Simulation summary

1. Ga2Te2S (space group Cc): r²SCAN+rVV10 average Bader volume of Ga 16.1 Å^3, average Bader volume of Te 37.9 Å^3, average Bader volume of S 28.7 Å^3
2. Hf1 O12 P3 Ta1 (space group R3c): DFT (r2SCAN) me* (∥ ab) 3.4 mₑ, electron effective mass along c 2.9 mₑ
3. Sc1 Ti1 Zn2 (space group Fm-3m): DFT (r2SCAN) number of 3d electrons per scandium atom in filled states 2.2, occupied Sc 3d band centre relative to EF -1.62 eV, number of 3d electrons per titanium atom in filled states 3.1, occupied Ti 3d band centre relative to EF -1.26 eV, number of 3d electrons per zinc atom in filled states 9.9, occupied Zn 3d band centre relative to EF -7.25 eV
4. Fe1 Mn2 O12 P3 (space group C2/c): r²SCAN+U m(Mn) 3.28 μ_B, m(Fe) -4.02 μ_B
5. O12 P4 Rb1 Sm1 (space group C2/c): DFT (r2SCAN) (remark: 4f levels left out) convex hull distance ΔE_hull 0.0 meV atom⁻¹, volumetric mass density 3.70 g/cm^3
6. N2 O1 Zr6 (space group Pnnm): DFT (r2SCAN) number of 4d electrons per zirconium atom in filled states 2.8, occupied Zr 4d band centre relative to EF -1.92 eV, number of 2p electrons per oxygen atom in filled states 4.8, occupied O 2p band centre relative to EF -6.94 eV, number of 2p electrons per nitrogen atom in filled states 4.1, occupied N 2p band centre relative to EF -4.78 eV
7. Ge2 Ni1 Sm1 (space group Cmcm): DFT (r2SCAN) zz component of the Ni electric-field-gradient tensor in its principal axis system -0.88 ×10²¹ V/m², EFG asymmetry (Ni) 0.90, modulus of the nickel nuclear quadrupole coupling e²Qq/h 3.43 MHz, highest NQR transition frequency for Ni 1.94 MHz
8. Cu2 S4 Tl2 U1 (space group C2/m): DFT (r2SCAN) me* at 8° from a 2.4 mₑ, electron effective mass along b 3.1 mₑ, conduction-band effective mass at 8° from the normal to the (001) plane 5.4 mₑ
9. Fe2 Ta1 Ti1 (space group Fm-3m): DFT (r2SCAN) electronic density of states at the Fermi level N(EF) 0.51 per eV per atom
10. Ni1 O8 Ru1 Sr4 (space group Cmmm), 99Ru Mössbauer spectroscopy: DFT (r2SCAN) Ru IS vs. Ru metal 0.05 mm/s, Ru Mössbauer quadrupole coupling constant e²qQ 0.05 mm/s, zz component of the Ru electric-field-gradient tensor in its principal axis system 0.66 ×10²¹ V/m², EFG asymmetry (Ru) 0.14
11. Ca2PtIrO6 (space group C2/m): DFT (r2SCAN) modulus of rigidity 73.8 GPa, Young's modulus 194 GPa, Poisson's ratio σ 0.32, volumetric mass density 8.23 g/cm^3, modulus of hydrostatic compression 173 GPa, universal anisotropy index A^U 0.88
12. Ni12 Sn3 Ta1 (space group P4/mmm): DFT (r2SCAN) electronic density of states at the Fermi level N(EF) 0.22 per eV per atom